DFT results

Cd₈Si₈Sb₁₅S (space group C2); HSEsol; enthalpy of formation 0.0 eV per atom
NiHg₈Ag₁₆Si₇O₃₂ (space group P1); DFT-r2SCAN; enthalpy of formation -1.1 eV per atom
MgBa₃Sb₂O₉ (space group P6₃/mmc); r2SCAN+rVV10; enthalpy of formation -2.6 eV per atom
Ti₄ZnN₃ (space group P6₃/mmc); DFT-r2SCAN; enthalpy of formation -1.6 eV per atom
Ga₈V₁₁MgC₄ (space group C2), non-spin-polarized; DFT-r2SCAN; enthalpy of formation -0.4 eV per atom
iridium triarsenide (IrAs₃) (space group Im3̄); DFT-r2SCAN; enthalpy of formation -0.5 eV per atom
ZnC2S2O6F6 (space group R-3); HSE06+D3; enthalpy of formation -1.5 eV per atom
AgNaO (space group I4/mmm); DFT-r2SCAN; enthalpy of formation -0.9 eV per atom
AgHg2GaSe4 (space group I-42m); DFT-r2SCAN; enthalpy of formation -0.4 eV per atom
Ce₂CaP₃ (space group P3̄m1); DFT-r2SCAN; enthalpy of formation -1.6 eV per atom
Al₂Ti₆O (space group Fm3̄m); DFT-r2SCAN; enthalpy of formation -0.9 eV per atom
AlCoFe (space group P3m1); DFT-r2SCAN; enthalpy of formation -0.3 eV per atom
GaY₆Se₅ (space group C2/m); r2SCANh; enthalpy of formation -1.9 eV per atom
In₂AgAsSe₂ (space group I4̄m2); r2SCAN+rVV10; enthalpy of formation -0.4 eV per atom
AlCo₁₀B₃ (space group Fm3̄m); DFT-r2SCAN; enthalpy of formation -0.1 eV per atom
Li2B2Se5 (space group Cmcm); r2SCAN+rVV10; enthalpy of formation -0.6 eV per atom